Calculated properties

Compound & System & Method & Remark & log10(R_Cu(111)/R_SiO$_2$) for uptake at 150 °C & log10(R_Cu(111)/R_SiO$_2$) for uptake at 250 °C & log10(R_Cu(111)/R_SiO$_2$) for uptake at 350 °C \\
\hline
bare Cu(111) surface relative to amorphous SiO$_2$ with 4.1 OH nm⁻² & initial uptake of (cyclopentadienyl)tris(dimethylamido)hafnium after the inhibitor 1-hexyne (100 Pa; a layer with a one-molecule gap in each cell wherever it stays), precursor partial pressure 10 Pa & transition-state theory on rev-vdW-DF2//r2SCAN+rVV10 (no better than guessing on published processes) & this method missed its lab check on sticking probabilities; first steps on ideal surfaces, not a film's selectivity; one patch of a glass that a learned potential made; the slab has a lower form; this approach missed its lab check on selectivity; uptake on Cu(111) is rough & -1.6 & -32.0 & -27.9 \\